Calculated properties

With rev-vdW-DF2, we obtain for SiF* dissociation to F* and Si* on the Si-terminated (112) surface of tetragonal MoSi2 (remark: the surface itself rearranges) a fluorine-silicon distance in the activated complex (bond being broken) of 1.80 Å, a magnitude of the TS imaginary frequency with the slab atoms held fixed of 177 1/cm, a total net Bader charge of the adsorbed species in the TS geometry of -0.32 e and a ZPE correction to Ea,fwd of -0.04 eV.

Calculations on the reaction SiCl3F* → SiCl3* + F* on Co/Si-terminated CoSi(100) with rev-vdW-DF2 (remark: DFT didn't follow the whole path) yield a fluorine-silicon distance in the activated complex (bond being broken) of 1.59 Å, a magnitude of the TS imaginary frequency with the slab atoms held fixed of 112 1/cm, a total net Bader charge of the adsorbed species in the TS geometry of -0.17 e and a ZPE correction to Ea,fwd of -0.03 eV.

With rev-vdW-DF2, we obtain for SiF4(a) → SiF3(a) + F(a) on the Mo(321) facet (remark: the saddle is mainly another motion than the bond's breaking) a fluorine-silicon distance in the activated complex (bond being broken) of 1.62 Å, a magnitude of the TS imaginary frequency with the slab atoms held fixed of 84 1/cm, a total net Bader charge of the adsorbed species in the TS geometry of -0.31 e and a ZPE correction to Ea,fwd of -0.03 eV.

Calculations on the reaction SiCl2F* → SiCl2* + F* on Si-terminated NbSi2(10-12) with rev-vdW-DF2 (remark: the saddle has no imaginary mode on a rigid slab) yield a fluorine-silicon distance in the activated complex (bond being broken) of 2.05 Å, a total net Bader charge of the adsorbed species in the TS geometry of -0.79 e and a ZPE correction to Ea,fwd of -0.02 eV.

Calculations on the reaction SiHF* → SiH* + F* on Si-terminated C54-TiSi2(111) precovered with 17.6 Si per nm² (1.36 nm² cell) with rev-vdW-DF2 (remark: the layer has a lower arrangement that the search missed; the surface itself rearranges; the layer rearranges into a lower form than its reference; the search may have missed a lower arrangement of the layer) yield a fluorine-silicon distance in the activated complex (bond being broken) of 1.91 Å, a magnitude of the TS imaginary frequency with the slab atoms held fixed of 193 1/cm, a total net Bader charge of the adsorbed species in the TS geometry of -0.29 e and a ZPE correction to Ea,fwd of -0.04 eV.

Calculations on cleavage of fluorine from surface-bound SiHF2, with SiHF and F both staying adsorbed, on Mo3Si(110) terminated by silicon with rev-vdW-DF2 yield a fluorine-silicon distance in the activated complex (bond being broken) of 2.11 Å, a magnitude of the TS imaginary frequency with the slab atoms held fixed of 132 1/cm, a total net Bader charge of the adsorbed species in the TS geometry of -0.86 e and a ZPE correction to Ea,fwd of -0.02 eV.

Calculations on cleavage of fluorine from surface-bound SiClF2, with SiClF and F both staying adsorbed, on CoSi2(111) terminated by silicon with rev-vdW-DF2 yield a fluorine-silicon distance in the activated complex (bond being broken) of 2.37 Å, a magnitude of the TS imaginary frequency with the slab atoms held fixed of 110 1/cm, a total net Bader charge of the adsorbed species in the TS geometry of -0.61 e and a ZPE correction to Ea,fwd of -0.03 eV.

Calculations on cleavage of fluorine from surface-bound SiH2F2, with SiH2F and F both staying adsorbed, on TaSi2(10-12) terminated by silicon with rev-vdW-DF2 yield a fluorine-silicon distance in the activated complex (bond being broken) of 2.18 Å, a magnitude of the TS imaginary frequency with the slab atoms held fixed of 178 1/cm, a total net Bader charge of the adsorbed species in the TS geometry of -1.17 e and a ZPE correction to Ea,fwd of -0.04 eV.